{"formula": "trigonal Cd6SSe2Te3", "sg": "P3m1", "xc": "LAK", "formation enthalpy [eV per atom]": -0.71}
{"formula": "trigonal Re2S3Te", "sg": "P3m1", "xc": "LDA", "remark": "doubtful: it includes the strain energy of another functional's geometry", "formation enthalpy [eV per atom]": -0.28}
{"formula": "Cu2InAlS4", "sg": "P-3m1", "xc": "r²SCAN+D3(BJ)", "formation enthalpy [eV per atom]": -0.70}
{"formula": "LaOI", "sg": "P4/nmm", "xc": "PBE+D3(BJ)", "formation enthalpy [eV per atom]": -3.02}
{"formula": "trigonal Nb3TiC3Si", "sg": "P3m1", "xc": "LDA", "remark": "doubtful: it includes the strain energy of another functional's geometry", "formation enthalpy [eV per atom]": -0.73}
{"formula": "trigonal MgZnO2", "sg": "P3m1", "xc": "rVV10", "remark": "doubtful: it includes the strain energy of another functional's geometry", "formation enthalpy [eV per atom]": -2.24}
{"formula": "orthorhombic GeSiO4", "sg": "C222_1", "xc": "optB88-vdW", "formation enthalpy [eV per atom]": -2.18}
{"formula": "trigonal Ti4BNS2", "sg": "P-3m1", "xc": "PBEsol", "formation enthalpy [eV per atom]": -1.49}